Computed values

formula  functional  remark  result
MgO(110) (rock salt type)/Al(111) interface  r²SCAN+rVV10 with HSE06 band edges  -  electron barrier 2.19 eV
Cd/AlP(001)  r²SCAN with HSE06 band edges  this method failed a lab check: a barrier's change between two contacts on one III–V crystal; this method failed a lab check: a barrier's change between two nitrides or other such compounds on Si or Ge  electron barrier 1.22 eV; hole barrier 1.04 eV
CoSi/Si(100), with segregated P  r²SCAN with HSE06 band edges  this method failed its lab check  electron barrier 0.52 eV; hole barrier 0.60 eV
cubic Ti$_2$C(111) on a trigonal BaMg$_2$As$_2$(0001) substrate  r²SCAN+rVV10 with HSE06 band edges  this method failed a lab check: a barrier's change between two metals on one substrate  electron barrier 0.20 eV; hole barrier 1.37 eV
Pm-3m HfIr3(100) on I-42m Cu2CdSnS4(001)  r²SCAN+rVV10 with HSE06 band edges  this method failed a lab check: a barrier's change between two metals on one substrate  electron barrier 0.36 eV; hole barrier 0.71 eV
Ta(110) on Si3N4(0001) (α-silicon nitride structure)  r²SCAN+rVV10 with HSE06 band edges  -  electron barrier 3.32 eV
R-3c LaCuO3(01-12) on P63/mmc MoSe2(0001)  r²SCAN+rVV10 with HSE06 band edges  this method failed a lab check: a barrier's change between two metals on one substrate  electron barrier 0.63 eV; hole barrier 0.77 eV
film of a-Y$_2$Zr$_2$O$_7$ on Si$_3$Ge  r²SCAN with hybrid band edges  a learned potential made the glass; this method failed its lab check  electron barrier 1.617 eV; hole barrier 3.195 eV
cubic Pt(100) on an orthorhombic BaSiO$_3$(001) substrate  r²SCAN+rVV10 with HSE06 band edges  this method failed a lab check: a barrier's change between two metals on one substrate  electron barrier 3.31 eV; hole barrier 3.15 eV
Mo(100)/1L SnS contact  r²SCAN+rVV10 with HSE06 band edges  the sheet didn't stay whole; this method failed a lab check: a barrier's change between two contacts, against spectra  electron barrier 0.962 eV; hole barrier 1.176 eV
Eu/In$_2$AsP(110)  r²SCAN with HSE06 band edges  this method failed a lab check: a barrier's change between two contacts on one III–V crystal; this method failed a lab check: a barrier's change between two nitrides or other such compounds on Si or Ge  electron barrier 0.05 eV; hole barrier 0.70 eV
hexagonal Ti$_3$AlC$_2$(0001) on a tetragonal HfSiO$_4$(101) substrate  r²SCAN+rVV10 with HSE06 band edges  this method failed a lab check: a barrier's change between two metals on one substrate  electron barrier 2.27 eV; hole barrier 5.02 eV